First-principles data

| compound | space group | system | theory | remark | result | experiment |
|---|---|---|---|---|---|---|
| trigonal Ag3Al2GaSe6 | P31m | - | PET-OMat-S (machine-learned potential) | - | volume 22.3 Å^3/atom | - |
| monoclinic SrN3F | P2_1/m | - | r2SCAN+D3(BJ) | - | volume 14.1 Å^3/atom | - |
| tetragonal AgHg2InTe4 | I-42m | - | HSE06 | - | calculated lowest direct bandgap 0.436 eV | - |
| monoclinic MgCu2SiOTe3 | Cm | - | MACE-MPA-0 (machine-learned potential) | - | wavenumber of the lowest-lying optical phonon at the Brillouin zone centre (negative if imaginary) 37.13 cm⁻¹ | - |
| GaAl2P3 | P3m1 | -2.4% uniaxial strain along [0001] | r²SCAN | - | volume 20.1 Å^3/atom | - |
| zinc-blende CdSe | F-43m | +2% biaxial strain in the (110) plane, other dimensions held | LDA | - | calculated lowest direct bandgap 0.273 eV | unstrained CdSe (zincblende, F-43m): band gap 1.67 eV |
| Hf2N2S | P-3m1 | at 4 GPa | CHGNet 0.3.0 (machine-learned potential) | - | volume 14.0 Å^3/atom | - |
| tetragonal Ba2AlTaO6 (barium aluminum tantalate) | P4/mmm | - | SCAN | doubtful: it includes the strain energy of another functional's geometry | heat of formation -3.31 eV/atom | - |
| MgNi3S4 | P-43m | on the lattice of MnNi3S4 | BEEF-vdW | - | density of electronic states g(E) within roughly 0.2 eV on either side of the Fermi level 0.893 states/eV per atom | - |
| tetragonal Mg4PdSn | I422 | - | PBEsol | - | volume 20.9 Å^3/atom | - |
| monoclinic Sn2Pt2S6TeSe | Cm | - | BEEF-vdW | - | electron effective mass 0.67 m_e | - |
| orthorhombic MnCoNi4 | Pmm2 | under 5 GPa pressure | PET-OMat-S (machine-learned potential) | - | wavenumber of the lowest-lying optical phonon at the Brillouin zone centre (negative if imaginary) 112.9 cm⁻¹ | - |
| monoclinic Sc3RbCu2O6 | C2/m | - | PBEsol | doubtful: it relaxed to a cell whose proportions differ from the given one's by over 8% | hole conductivity effective mass (directional harmonic mean) 2.075 m_e; largest normal-mode wavenumber at the simulation cell's Brillouin-zone center 661.8 cm⁻¹; median optical transition energy 6.359 eV; excess enthalpy over a mechanical mixture of R-3m ScCuO2 and R-3m ScRbO2 131.2 meV atom⁻¹ | - |
| AuAgSn | P4/nmm | - | AM05 | - | density of electronic states g(E) within roughly 0.2 eV on either side of the Fermi level 0.333 states/eV per atom | - |
| HfIr5Al4 | P4/mmm | - | optB88-vdW | - | density of electronic states g(E) within roughly 0.2 eV on either side of the Fermi level 0.227 states/eV per atom | - |
| orthorhombic ZrNbB4 | Pmmm | 1/1 SL | PBEsol | - | vL (polycrystal) 9.402 km s⁻¹; speed of sound (shear waves, polycrystal) 5.915 km s⁻¹; Debye temperature from elastic constants 913.5 K | - |